Calculated properties

We ran r²SCAN+U on MgCrAs<sub>2</sub>O<sub>7</sub> [#14] and found that its Cr 3d orbital occupancy per atom is 4.3, its occupied Cr 3d band center relative to the valence band maximum is -1.39 eV, its As 4s orbital occupancy per atom is 0.5, its occupied As 4s band center relative to the valence band maximum is -11.22 eV, its As 4p orbital occupancy per atom is 1.1 and its occupied As 4p band center relative to the valence band maximum is -7.26 eV.

When Ti2VNi [P4/mmm] is calculated with DFT (r2SCAN), the 11 component of the elastic stiffness tensor in Voigt notation is 182 GPa, the 12 component of the elastic stiffness tensor in Voigt notation is 123 GPa, the 13 component of the elastic stiffness tensor in Voigt notation is 112 GPa, the 33 component of the elastic stiffness tensor in Voigt notation is 215 GPa, the 44 component of the elastic stiffness tensor in Voigt notation is 64.4 GPa and the 66 component of the elastic stiffness tensor in Voigt notation is 28.1 GPa.

When the titanium vanadium antimonide TiV<sub>2</sub>Sb [#40] is calculated with DFT (r2SCAN), the nearest-neighbour Ti–V distance is 2.51 angstrom, the first-neighbor distance r(V–V) is 2.51 angstrom and the nearest-neighbour V–Sb distance is 2.78 angstrom.

When C<sub>4</sub>H<sub>6</sub>N<sub>7</sub>NaO<sub>2</sub> [#14] is calculated with r²SCAN+rVV10, the H 1s orbital occupancy per atom is 0.5 and the occupied H 1s band center relative to the valence band maximum is -6.09 eV.

When the manganese titanium niobium oxide MnTi<sub>2</sub>NbO<sub>8</sub> [#65] is calculated with r²SCAN+U shifted to the HSE06 gap, the lowest photon energy with direct absorption coefficient α<sub>dir</sub> ≥ 1 μm⁻¹ is 3.51 eV, the calculated offset of the absorption onset above the band gap is 0.79 eV, the lowest photon energy with direct absorption coefficient α<sub>dir</sub> ≥ 10 μm⁻¹ is 3.77 eV, the direct contribution to the absorption coefficient at 589 nm is 0.00 per μm and the ideal solar conversion efficiency of a 0.5 micron thick PV cell without phonon-assisted absorption is 2.2 %.

When Sc3Au4Si4 [Immm] is calculated with DFT (r2SCAN), the imaginary part of the dielectric constant due to interband transitions at 0.5 eV is 35, the imaginary part of the dielectric constant due to interband transitions at 0.75 eV is 21, the imaginary part of the dielectric constant due to interband transitions at 1 eV is 21, the imaginary part of the dielectric constant due to interband transitions at 1.25 eV is 21, the imaginary part of the dielectric constant due to interband transitions at 1.5 eV is 23 and the imaginary part of the dielectric constant due to interband transitions at 2 eV is 23.

When C<sub>20</sub>H<sub>32</sub>MnN<sub>6</sub>O<sub>12</sub> [#2] is calculated with r²SCAN+rVV10 shifted to the HSE06 gap, the lowest photon energy with direct absorption coefficient α<sub>dir</sub> ≥ 1 μm⁻¹ is 5.03 eV, the calculated offset of the absorption onset above the band gap is 1.53 eV, the lowest photon energy with direct absorption coefficient α<sub>dir</sub> ≥ 10 μm⁻¹ is 5.19 eV, the direct contribution to the absorption coefficient at 589 nm is 0.00 per μm and the ideal solar conversion efficiency of a 0.5 micron thick PV cell without phonon-assisted absorption is 0.1 %.

When the magnesium ruthenium boride MgRu<sub>2</sub>B<sub>2</sub> [#127] is calculated with DFT (r2SCAN), the orbital-resolved DOS at E<sub>F</sub> for Ru 4d (eV⁻¹ per Ru atom) is 0.73 and the orbital-resolved DOS at E<sub>F</sub> for B 2p (eV⁻¹ per B atom) is 0.16.

When the barium manganese chromium oxide BaMnCr<sub>2</sub>O<sub>8</sub> [#164] is calculated with r²SCAN+U, the nearest-neighbour Cr–O distance is 1.63 angstrom, the nearest-neighbour Mn–O distance is 2.10 angstrom and the nearest-neighbour Ba–O distance is 2.80 angstrom.

When Sr2YHfAs4 [P2/m] is calculated with r²SCAN+rVV10, the electronic density of states N(E<sub>F</sub>) with SO coupling is 0.34 per eV per atom.

We ran DFT (r2SCAN) on Sr8Rh3TiO16 [I-42m] and found that its electronic density of states at the Fermi level N(E<sub>F</sub>) is 0.32 per eV per atom.

When CaSn3Se4 [Pm] is calculated with r²SCAN+rVV10, the b-axis hole effective mass is 0.12 m_0, the effective hole mass along a direction tilted 4° from the normal to the b–c plane is 0.15 m_0 and the m* of holes at 4° from the c-axis is 0.50 m_0.